Simulation summary

| Crystal | Space group | Functional | Result |
|---|---|---|---|
| Mg3Cu2Rh | P4/mmm, No. 123 | TPSS | density of states within about 0.2 eV of the Fermi energy 0.332 states/eV per atom |
| Cu2Ru | Immm, No. 71 | HSE06 | density of states within about 0.2 eV of the Fermi energy 0.595 states/eV per atom; average Fermi velocity 5.644 10⁵ m/s |